{"compound": "CF4 on clean monoclinic HfO2(-111)", "system": "molecularly adsorbed at 0.76 per nm²", "method": "HSE06-D3//r2SCAN+rVV10", "remark": "not checked against measurements", "adsorption energy (negative if bound) [eV]": -0.28}
{"compound": "GeCl2 on unpassivated, bare Cu(111)", "system": "molecularly adsorbed at 1.14 per nm²", "method": "vdW-DF2", "remark": "the same calculation in r2SCAN+rVV10 missed its lab check; at best metastable, as a reacted form is lower in r2SCAN+rVV10", "adsorption energy (negative if bound) [eV]": -0.90}